{"formula": "BaSn2Ge2", "sg": "I4/mmm", "xc": "r²SCAN", "resistivity × MFP, worst axis [×10⁻¹⁶ Ω m²]": 33.2}
{"formula": "Ca2Ge4Ir3", "sg": "#64", "xc": "r²SCAN", "resistivity × MFP, worst axis [×10⁻¹⁶ Ω m²]": 31.6}
{"formula": "Ti2Cr3Si", "sg": "R-3m", "xc": "r²SCAN", "resistivity × MFP, worst axis [×10⁻¹⁶ Ω m²]": 10.4}
{"formula": "In4Mg2Sr3", "sg": "#12", "xc": "r²SCAN", "resistivity × MFP, worst axis [×10⁻¹⁶ Ω m²]": 36.9}